PET-OMat-S (machine-learned potential) gives tetragonal GaAl6P7 (space group I-4m2, no. 119) a single-crystal elastic constant C44 of 61.29 GPa, a Poisson's ratio νH in the Hill approximation of 0.253, a HV (empirical estimate) of 7.221 GPa, a longitudinal acoustic velocity (polycrystalline average) of 7.539 km/s, a polycrystalline shear wave velocity of 4.333 km/s and a Debye temperature from elastic constants of 520.3 K.
PET-MAD-S 1.6 (machine-learned potential) predicts that rhombohedral Cd5SSe3Te (space group R3m, no. 160) has a single-crystal elastic constant C44 of 13.70 GPa, a Poisson's ratio νH in the Hill approximation of 0.351, a longitudinal acoustic velocity (polycrystalline average) of 3.530 km/s, a polycrystalline shear wave velocity of 1.693 km/s and a Debye temperature from elastic constants of 183.8 K.
PET-OMat-S (machine-learned potential) predicts that Zr3Al3Si2C4 (space group P-3m1) has a single-crystal elastic constant C44 of 21.41 GPa, a Poisson's ratio νH in the Hill approximation of 0.341, a longitudinal acoustic velocity (polycrystalline average) of 6.724 km/s, a polycrystalline shear wave velocity of 3.303 km/s and a Debye temperature from elastic constants of 460.9 K.
SevenNet-0 (machine-learned potential) gives Ta4VC2N3 (space group P3m1) a single-crystal elastic constant C44 of 38.22 GPa, a Poisson's ratio νH in the Hill approximation of 0.363, a longitudinal acoustic velocity (polycrystalline average) of 5.475 km/s, a polycrystalline shear wave velocity of 2.537 km/s and a Debye temperature from elastic constants of 383.3 K.
MACE-MPA-0 (machine-learned potential) gives rhombohedral Ba2AuAs (space group R3m, no. 160) a single-crystal elastic constant C44 of 8.39 GPa, a Poisson's ratio νH in the Hill approximation of 0.315, a longitudinal acoustic velocity (polycrystalline average) of 2.484 km/s, a polycrystalline shear wave velocity of 1.291 km/s and a Debye temperature from elastic constants of 127.0 K.
PET-OMat-S (machine-learned potential) gives rhombohedral SnGe2C (space group R3m, no. 160) a single-crystal elastic constant C44 of 37.65 GPa, a Poisson's ratio νH in the Hill approximation of 0.243, a HV (empirical estimate) of 7.225 GPa, a longitudinal acoustic velocity (polycrystalline average) of 4.954 km/s, a polycrystalline shear wave velocity of 2.887 km/s and a Debye temperature from elastic constants of 351.5 K.
PET-MAD-S 1.6 (machine-learned potential) gives tetragonal BeAg2SnSe4 (space group I-4, no. 82) a single-crystal elastic constant C44 of 22.40 GPa, a Poisson's ratio νH in the Hill approximation of 0.346, a longitudinal acoustic velocity (polycrystalline average) of 3.682 km/s, a polycrystalline shear wave velocity of 1.788 km/s and a Debye temperature from elastic constants of 205.8 K.
PET-OMAD-S (machine-learned potential) gives hexagonal Zr2Zn2GaGe (space group P-6m2, no. 187) a single-crystal elastic constant C44 of 83.55 GPa, a Poisson's ratio νH in the Hill approximation of 0.259, a longitudinal acoustic velocity (polycrystalline average) of 5.179 km/s, a polycrystalline shear wave velocity of 2.952 km/s and a Debye temperature from elastic constants of 382.4 K.
PET-OMAD-S (machine-learned potential) gives trigonal Mg6Ir2Rh (space group P-3m1, no. 164) a single-crystal elastic constant C44 of 38.04 GPa, a Poisson's ratio νH in the Hill approximation of 0.283, a longitudinal acoustic velocity (polycrystalline average) of 4.587 km/s, a polycrystalline shear wave velocity of 2.521 km/s and a Debye temperature from elastic constants of 330.2 K.
DFT-PBEsol gives rhombohedral RbIn2BiI6 (space group R3, no. 146) a single-crystal elastic constant C44 of 4.57 GPa.
PET-MAD-S 1.6 (machine-learned potential) gives rhombohedral ordered Rb0.8Cs0.2H (space group R-3m, no. 166) a single-crystal elastic constant C44 of 11.79 GPa, a Poisson's ratio νH in the Hill approximation of 0.192, a longitudinal acoustic velocity (polycrystalline average) of 2.884 km/s, a polycrystalline shear wave velocity of 1.782 km/s and a Debye temperature from elastic constants of 193.4 K.
MACE-MPA-0 (machine-learned potential) gives BaBiSbO6 (space group P312) a single-crystal elastic constant C44 of 25.19 GPa, a Poisson's ratio νH in the Hill approximation of 0.308, a longitudinal acoustic velocity (polycrystalline average) of 4.337 km/s, a polycrystalline shear wave velocity of 2.283 km/s and a Debye temperature from elastic constants of 293.0 K.
DFT-PBEsol predicts that tetragonal TiRuZnSn (space group I-4m2, no. 119) has a single-crystal elastic constant C44 of 43.86 GPa, a Poisson's ratio νH in the Hill approximation of 0.416, a longitudinal acoustic velocity (polycrystalline average) of 4.746 km/s, a polycrystalline shear wave velocity of 1.799 km/s and a Debye temperature from elastic constants of 243.3 K.
MACE-MPA-0 (machine-learned potential) gives Ti2MoNbRu4 (space group P4/mmm) a single-crystal elastic constant C44 of 61.03 GPa, a Poisson's ratio νH in the Hill approximation of 0.418, a longitudinal acoustic velocity (polycrystalline average) of 5.379 km/s, a polycrystalline shear wave velocity of 2.023 km/s and a Debye temperature from elastic constants of 276.8 K.
BLYP gives tetragonal Ba2HgP2 (space group I4/mmm, no. 139) a single-crystal elastic constant C44 of -4.25 GPa.
MACE-MPA-0 (machine-learned potential) predicts that tetragonal TiRuCu2 (space group P4/mmm, no. 123) has a single-crystal elastic constant C44 of 112.1 GPa, a Poisson's ratio νH in the Hill approximation of 0.380, a longitudinal acoustic velocity (polycrystalline average) of 5.491 km/s, a polycrystalline shear wave velocity of 2.414 km/s and a Debye temperature from elastic constants of 341.8 K.